Formula	Case	Functional	min. Mg-Rh interatomic distance, d_min [angstrom]	Bader charge q_B of the Mg impurity [e]	Normal expansion relative to the clean grain boundary [angstrom]
magnesium at a Σ7 (321)[-111] symmetrical tilt grain boundary in face-centered cubic rhodium	sitting substitutionally on Rh positions, solute excess counted as 1.23 solute atoms per nm²	DFT-r2SCAN	2.67	1.62	0.02